We ran r²SCAN on Ni<sub>2</sub>Pd<sub>5</sub> (P-3, #147) and found that its formation energy is -0.01 eV per atom.
When Sc<sub>2</sub>Te<sub>3</sub> (0001) (R-3m, #166) is calculated with r²SCAN, the surface energy is 0.04 J/m².
When Ta<sub>7</sub>In<sub>2</sub>C<sub>6</sub> (P-3m1, #164) is calculated with r²SCAN, the bulk modulus is 224 GPa.
We ran r²SCAN on the (010) surface of CuMg2AlS4 (Pmn21) and found that its surface energy is 0.61 J/m².
When Ba5In3HfTa3O18 (P3m1) is calculated with r²SCAN, the calculated band gap is 2.66 eV.
When W<sub>9</sub>Si<sub>18</sub>N<sub>36</sub>F (P-6m2, #187) is calculated with r²SCAN, the formation energy is -1.11 eV per atom.
When a vacant O site (VO) in Ba<sub>2</sub>Sr<sub>4</sub>Al<sub>3</sub>Sb<sub>3</sub>O<sub>18</sub> (I4/mmm, #139) is calculated with the study of a defect in HSE06 (with r2SCAN's lattice and size correction), the defect's donor level by HSE06, below the conduction-band bottom is 1.62 eV.
We ran r²SCAN on MnFe<sub>6</sub>Co (101) (P4/mmm, #123) and found that its surface energy is 2.56 J/m².
When Li<sub>2</sub>LaGdNb<sub>20</sub>O<sub>32</sub> (P1, #1) is calculated with r²SCAN, the formation energy is -2.58 eV per atom.
When Zn<sub>2</sub>P<sub>2</sub>S<sub>6</sub> (C2/m, #12) is calculated with r2SCAN+rVV10, the bulk modulus is 36 GPa.
We ran r2SCAN+U on Cu<sub>3</sub>Ge<sub>2</sub>Ta<sub>2</sub>O<sub>12</sub> (Pn-3, #201) and found that its density is 7.48 g/cm³ and its energy above competing phases is 21 meV/atom.
When Ni<sub>5</sub>ZnGe<sub>3</sub> (10-10) (P6<sub>3</sub>/mcm, #193) (no spin) is calculated with r²SCAN, the work function is 4.85 eV.